Calculated properties

With LC-ωPBE-D3(BJ)/SMD//B3LYP-D4 with no outer waters, we obtain for the aqueous conversion of [RuF6(H2O)] (pentagonal bipyramidal, triplet) to [RuF6] (octahedral, triplet) (reaction balanced with liquid water) (remark: not checked against measurements) a ΔG°(25 °C) of 5.8 kJ mol⁻¹.

Calculations on the aqueous conversion of [In(H2NSO3)(H2O)5]²⁺ (octahedral, singlet, ligand bound by 1 amide N) to [In(H2NSO3)(H2O)6]²⁺ (pentagonal bipyramidal, singlet, ligand bound by 1 amide N) (balanced by liquid water; ligand, in any protonation state: sulfamate) with ωB97M-V/SMD//B3LYP-D4 with 12 explicit outer waters and a learned potential's vibrations (remark: not checked against measurements; unsure by about 10 kJ/mol) yield a ΔG°(25 °C) of 8.0 kJ mol⁻¹.

Calculations on the aqueous conversion of [Mn(C2H8N2)(H2O)4]²⁺ (octahedral, sextet, ligand bound by 2 amine N) to [Mn(C2H8N2)(H2O)3]²⁺ (trigonal bipyramidal, sextet, ligand bound by 2 amine N) (balanced by liquid water; ligand, in any protonation state: ethylenediamine) with LC-ωPBE-D3(BJ)/SMD//B3LYP-D4 with no outer waters (remark: not checked against measurements) yield a ΔG°(25 °C) of 10.2 kJ mol⁻¹.

With r2SCAN-D4/SMD//B3LYP-D4 with no outer waters, we obtain for the aqueous conversion of [TiO(H2PO4)(H2O)4]⁺ (distorted octahedral, singlet, ligand bound by 1 phosphoryl O, protonated at phosphoryl O ×2) to [TiO(H2PO4)(H2O)3]⁺ (square pyramidal, singlet, ligand bound by 1 phosphoryl O, protonated at phosphoryl O ×2) (balanced by liquid water; ligand, in any protonation state: phosphate) (remark: not checked against measurements) a ΔG°(25 °C) of 8.1 kJ mol⁻¹.

Calculations on the aqueous conversion of [TiOF2(OH)2]²⁻ (distorted square pyramidal, singlet) to [TiF2(OH)4]²⁻ (octahedral, singlet) (reaction balanced with liquid water) with r2SCAN-D4/SMD//B3LYP-D4 with no outer waters (remark: not checked against measurements) yield a ΔG°(25 °C) of 13.3 kJ mol⁻¹.

Calculations on the aqueous conversion of [Ti(C6H6NO6)(OH)(H2O)] (distorted octahedral, singlet, ligand bound by 1 amine N and 3 carboxyl O) to [Ti(C6H6NO6)(OH)(H2O)2] (pentagonal bipyramidal, singlet, ligand bound by 1 amine N and 3 carboxyl O) (balanced by liquid water; ligand, in any protonation state: nitrilotriacetate) with PBE0-D3(BJ)/SMD//B3LYP-D4 with no outer waters (remark: not checked against measurements) yield a ΔG°(25 °C) of 25.4 kJ mol⁻¹.

Calculations on the aqueous conversion of [La(HPO4)(H2O)8]⁺ (capped square antiprismatic, singlet, ligand bound by 1 phosphoryl O, protonated at phosphoryl O) to [La(HPO4)(H2O)7]⁺ (dodecahedral, singlet, ligand bound by 1 phosphoryl O, protonated at phosphoryl O) (balanced by liquid water; ligand, in any protonation state: phosphate) with r2SCAN-D4/SMD//B3LYP-D4 with no outer waters (remark: not checked against measurements) yield a ΔG°(25 °C) of 3.5 kJ mol⁻¹.

With PBE0-D3(BJ)/SMD//B3LYP-D4 with no outer waters, we obtain for the aqueous conversion of [Ru(C4H4O5)(H2O)4]⁺ (octahedral, doublet, ligand bound by 1 alcohol O and 1 carboxyl O, protonated at carboxyl O) to [Ru(C4H4O5)(H2O)3]⁺ (octahedral, doublet, ligand bound by 1 alcohol O and 2 carboxyl O, protonated at carboxyl O) (balanced by liquid water; ligand, in any protonation state: L-malate) (remark: not checked against measurements) a ΔG°(25 °C) of -1.4 kJ mol⁻¹.

With r2SCAN-D4/SMD//B3LYP-D4 with no outer waters, we obtain for the aqueous conversion of [Sn(C2H8NO)(OH)(H2O)3]²⁺ (roughly square pyramidal, singlet, ligand bound by 1 alcohol OH, protonated at amine N and coordinated alcohol O) to [Sn(C2H8NO)(OH)(H2O)2]²⁺ (seesaw, singlet, ligand bound by 1 alcohol OH, protonated at amine N and coordinated alcohol O) (balanced by liquid water; ligand, in any protonation state: ethanolamine) (remark: not checked against measurements) a ΔG°(25 °C) of 3.0 kJ mol⁻¹.

With ωB97M-V/SMD//B3LYP-D4 with no outer waters, we obtain for the aqueous conversion of [Sr(OH)2(H2O)6] (distorted square antiprismatic, singlet) to [Sr(OH)2(H2O)4] (trigonal prismatic, singlet) (reaction balanced with liquid water) (remark: not checked against measurements) a ΔG°(25 °C) of 11.9 kJ mol⁻¹.

Calculations on the aqueous conversion of [MoF5(H2O)] (octahedral, doublet) to [MoF5(H2O)2] (capped trigonal prismatic, doublet) (reaction balanced with liquid water) with ωB97M-V/SMD//B3LYP-D4 with no outer waters (remark: not checked against measurements) yield a ΔG°(25 °C) of 25.5 kJ mol⁻¹.

Calculations on the aqueous conversion of [Sb(NH2OH)(OH)3] (seesaw, singlet, ligand bound by 1 amine N, protonated at O on N) to [Sb(NH2O)(OH)2(H2O)] (seesaw, singlet, ligand bound by 1 O on N) (balanced by liquid water; ligand, in any protonation state: hydroxylamine) with ωB97M-V/SMD//B3LYP-D4 with no outer waters (remark: not checked against measurements) yield a ΔG°(25 °C) of 8.5 kJ mol⁻¹.